HLE17 run on orthorhombic BaSeBr (Immm, #71) finished: calculated Eg (direct) = 2.314 eV
LDA run on VCoSi (F-43m), +1.6% biaxial strain in the (001) plane finished: lowest optical phonon frequency at Γ (imaginary shown as negative) = 296.4 1/cm
PET-OMAD-S (machine-learned potential) run on chalcopyrite magnesium germanium phosphide finished: V/N = 21.9 Å3/atom
r²SCAN+D3(BJ) run on trigonal ordered Ga0.75Al0.25As (P3m1, #156) finished: V/N = 22.6 Å3/atom
r2SCAN run on RuNi2Ge3 (P4/mmm) finished: unit-cell parameter a = 3.014 Å, c-axis length = 8.581 Å, crystal density = 9.297 g/cm3, mean nearest-neighbour (NN) spacing = 2.547 Å, average distance between Ge and its 14 nearest neighbours = 2.736 Å
PET-OMat-S (machine-learned potential) run on trigonal Pb3Ge2Sn (P3m1, #156) finished: G_VRH = 7.71 GPa, Young's modulus (Voigt–Reuss–Hill average) = 21.32 GPa, C11 = 34.38 GPa, C12 = 21.03 GPa, C13 = 32.51 GPa, C33 = 61.06 GPa
PBEsol+DMFT run on hexagonal Nb4B2SnSe (P-6m2, #187) finished: largest local d moment surviving at long times in the paramagnet = 0.070 μ_B, max. instantaneous d moment = 1.708 μ_B, quasiparticle mass enhancement = 1.077
r²SCAN+D3(BJ)-ATM run on monoclinic ordered Ta0.5Nb0.5Au5 (C2/m, #12) finished: calculated band-gap energy = 0.00 eV
PBEsol run on SrCa2AuN (P4/mmm) finished: DOS within ~0.2 eV of EF = 0.519 states/eV per atom, G_VRH = 30.64 GPa, Young's modulus (Voigt–Reuss–Hill average) = 77.32 GPa, C11 = 114.4 GPa, C12 = 29.62 GPa, C13 = 26.22 GPa
HSE06 run on tetragonal Zn2PtBaSi (I4mm, #107) finished: lowest optical phonon frequency at Γ (imaginary shown as negative) = 84.23 1/cm
PBEsol on HSE06 bands + spin-orbit coupling run on TiRuAl2 (F-43m) finished: electron mobility averaged over all directions at 300 K = 225.8 cm2/V·s, electron mobility μn (avg. in strained plane, T = 300 K) = 225.8 cm2/V·s, electron mobility perpendicular to the strained plane at 300 K = 225.8 cm2/V·s, Tr(μh)/3 at T = 300 K = 137.4 cm2/V·s, hole mobility at 300 K averaged over directions in the strained plane = 137.4 cm2/V·s, μp normal to the strained plane at 300 K = 137.4 cm2/V·s
HSE06 run on tetragonal GaAgCa2 (P4/mmm, #123) finished: lowest optical phonon frequency at Γ (imaginary shown as negative) = 23.45 1/cm
PET-OMat-S (machine-learned potential) run on tetragonal Ni2VHfGe4 (P4mm, #99) finished: formation energy per atom = -0.35 eV per atom
r2SCAN run on orthorhombic In3Au6Nb2Ta (Cmmm, #65) finished: formation energy per atom = -0.13 eV per atom
HSE06 run on Sr2PdPtCd6 (Amm2) finished: formation energy per atom = -0.44 eV per atom
GW (G₀W₀@HSE06) run on orthorhombic gallium monoxide (Immm, #71), at p = 4 GPa finished: calculated Eg (direct) = 4.326 eV